First-principles data

* ilmenite-type MnSnO3 (R-3): PBEsol+U largest single-site spin moment (m_max) 4.598 μ_B